Simulation summary

Crystal, Functional, Remark, Result
Fd-3m NdPt2(100) on I-42m Cu2ZnGeS4(001), r²SCAN+rVV10, -, closest atomic contact across the interface 2.48 Å; interface dipole -1.25 eV
film of SrZnO2(001) on InSe(0001) [P-6m2], r²SCAN+rVV10 with HSE06 band edges, -, valence band offset Ev(SrZnO2) − Ev(InSe) -0.29 eV; conduction band offset Ec(SrZnO2) − Ec(InSe) 2.46 eV
β-MoTe2(001)/Ca4Sb2O(001), r²SCAN+rVV10, this method failed a lab check: work of separation, work of separation 0.43 J m⁻²
"crystalline Ti3VC4 on an amorphous Al2O3 substrate, with 4.5 O/nm² at the interface", r²SCAN, a learned potential made the glass; this method failed its lab check, "effective gate work function φm,eff 3.786 eV"
interface between TiSi(010) and Si(110), r²SCAN, an idealized interface; this method failed its lab check, n-type SBH 0.29 eV; barrier height for hole injection from the contact 0.49 eV
LaSi2 on O-terminated diamond(110), r²SCAN, -, interface energy E_int -3.58 J m⁻²
Y on top of diamond(111), r²SCAN, -, interface energy E_int 1.86 J m⁻²
"film of InGaAs2(001) [zincblende (100)] on CuAlTe2(001), lattice match 4", HSE06, not checked against measurements, valence band offset Ev(InGaAs2) − Ev(CuAlTe2) -0.35 eV; conduction band offset Ec(InGaAs2) − Ec(CuAlTe2) -1.87 eV
PdS(001)/MgO(100), r²SCAN+rVV10, -, work of separation 0.76 J m⁻²; closest atomic contact across the interface 2.21 Å; interface dipole 1.24 eV
Si channel with an amorphous Zr0.8Y0.2O1.9 dielectric, r²SCAN, a learned potential made the glass; this method failed its lab check, volumetric mass density of the gate dielectric 5.352 g/cm³; relative permittivity of the insulating film at optical frequencies 4.465
GaN channel with an amorphous Si0.6Mg0.4O1.6 dielectric, r²SCAN with hybrid band edges, a learned potential made the glass; this method failed a lab check: barrier for electrons, conduction band offset (Si0.6Mg0.4O1.6 relative to GaN) 3.614 eV
Ta5Si3(110)/AlF3(01-12), r²SCAN+rVV10, -, closest atomic contact across the interface 2.02 Å; interface dipole -1.13 eV